Calculated properties

crystal & symmetry & system & theory & remark & result & observed \\
\hline
wurtzite copper hydride(10-10) surface & - & 7.3 Å thick & DFT-PBE & - & electron affinity 4.00 eV & - \\
Ti4HfN5 & No. 166 & C substitutional on N (site 2 of 3), site fraction 1/20 & DFT-r2SCAN & - & density of states within about 0.4 eV of the Fermi level 0.378 states/eV per atom & - \\
Be2YNbSi2 & P-3m1 & neutral Y vacancy, 24-atom cell, from the pure elements & PET-OMat-S (machine-learned potential) & - & formation energy 4.45 eV & - \\
Li (lithium) & No. 63 & - & DFT (LDA) & - & density of states within about 0.4 eV of the Fermi level 0.463 states/eV per atom & - \\
LaAlGe (lanthanum aluminum germanide) & No. 109 & (110) face, 7.6 Å thick & DFT-r2SCAN & doubtful: it includes the strain energy of another functional's geometry & surface energy 1.04 J/m² & - \\
marcasite-type RuTe2 & Pnnm & (010) surface, 9.6 Å film & DFT-PBEsol & - & mean distance to the nearest neighbour 2.561 Å; distance between the film's outermost nuclei 8.178 Å; shortest distance between two atoms 2.485 Å & - \\
KO3Cl & - & thin (010)-oriented layer, about 8 Å thick, with selenium in place of the outermost oxygen & DFT-r2SCAN & - & electron affinity 3.33 eV & - \\
PdPtSi2 & No. 31 & - & SevenNet-0 (machine-learned potential) & - & formation energy -0.62 eV per atom & - \\
GaBSb2 & No. 115 & neutral B interstitial, supercell size: 64 atoms & HSE03 & doubtful: the step to a band edge, which was taken from another method's bands, may not hold here & calculated gap between filled and empty levels 0.000 eV & - \\
Ge2Si3 & No. 8 & neutral vacancy on the Si sublattice (next to 1 Ge and 3 Si), supercell size: 30 atoms, chemical potential limit: Si-rich & DFT-PBEsol & - & formation energy 2.56 eV & - \\
ZnHgCdS3(010) surface & No. 8 & 8.1 Å thick & PBE+D3 & - & electron affinity 4.07 eV & - \\
monoclinic indium monoselenide & No. 12 & - & r2SCAN+D3(BJ) & - & mean spacing of the layers 4.465 Å & - \\
Al3Ga2AsSb4 & No. 44 & - & DFT (LDA) & doubtful & electron effective mass 0.03 electron masses & - \\
ZrO2 (zirconia) & - & thin (001)-oriented layer, approximately 8 Å thick & DFT-PBEsol & - & lattice constant a 3.656 Å; lattice constant b 3.656 Å; mean distance to the nearest neighbour 1.987 Å; height between the outermost atoms 7.164 Å & - \\
YAlO3 (yttrium orthoaluminate) & No. 146 & - & DFT-PBE & - & lattice constant a 5.198 Å; lattice constant c 15.80 Å & - \\
wurtzite gallium arsenide(11-20) surface & - & 10.0 Å thick & HSE06@PBE & - & calculated smallest direct gap 1.920 eV & bulk GaAs (ZnS type, F-43m): band gap = 1.35 eV (298 K) \\
W3Mo2Si10 & Fmmm & - & MACE-MPA-0 (machine-learned potential) & - & formation energy -0.42 eV per atom & - \\
Al3CoPtRu & No. 99 & - & DFT-PBEsol & doubtful: the average over energy may be far from the value at the Fermi level itself, and can even change the other way & spin polarisation near the Fermi level 0.86 % & - \\
CuLi5Cl6 & No. 156 & neutral vacancy on the Li sublattice (site 3 of 5), 36 atoms per supercell, pure elements as reference & vdW-DF & doubtful: it includes the strain energy of another functional's geometry & formation energy 3.63 eV & - \\
Ni3CoSi8 & No. 221 & neutral vacancy on the Ni sublattice, 24 atoms per supercell, pure elements as reference & DFT-PBE & - & formation energy 2.51 eV & - \\
C2As2Te & No. 164 & two-dimensional crystal, 1-layer & PBEsol+D3(BJ) & - & density of states within about 0.2 eV of the Fermi level 0.230 states/eV per atom & - \\
TiSnS4 & Imma & (110) surface, 12.5 Å film & DFT-r2SCAN & - & electron affinity 5.55 eV & - \\
Al4TaTi & No. 38 & - & revPBE & doubtful: it includes the strain energy of another functional's geometry & formation energy -0.32 eV per atom & - \\
Cs2BrI & No. 123 & - & MACE-MPA-0 (machine-learned potential) & - & elastic constant C44 3.48 GPa; Poisson's ratio (Hill average) 0.290; longitudinal speed of sound in a polycrystal 2.074 km/s; transverse speed of sound in a polycrystal 1.129 km/s; elastic Debye temperature 104.3 K & - \\
Ti2O3 & R-3c & (0001) surface, 4.6 Å film & PBEsol+D3(BJ) & - & work function 3.35 eV & Ti2O3 (R-3c): work function = 3.9 eV (single crystal, (10-12) face, UHV cleaved) \\
Hf2SnS6 & C2/m & sheet, 2 layers & SevenNet-l3i5+D3(BJ) (machine-learned potential) & - & cleavage energy 0.38 J/m² & - \\
NiCoCaP2(100) surface & No. 119 & 5.7 Å thick & DFT-PBEsol & - & density of states within about 0.2 eV of the Fermi level 0.709 states/eV per atom; largest spin moment on one atom 0.003 μB & - \\
Cd3ZnTe4 & No. 215 & neutral H interstitial defect, 32 atoms per supercell, pure elements as reference & DFT (LDA) & doubtful & formation energy 1.67 eV & - \\
AlGaSb2(11-20) surface & No. 156 & 6.6 Å thick & BLYP+D3 & - & ionization energy 4.62 eV & - \\
C14 Mn2Sc(10-10) surface & - & 8.4 Å thick & DFT-PBEsol & doubtful & work function 3.29 eV & - \\
TiGeSi(110) surface & No. 43 & 10.6 Å thick & DFT-PBEsol & - & surface energy 1.83 J/m² & - \\
scheelite-type LuVO4 & I41/a & (001) surface, 8.2 Å film & DFT-r2SCAN & - & electron affinity 4.85 eV & - \\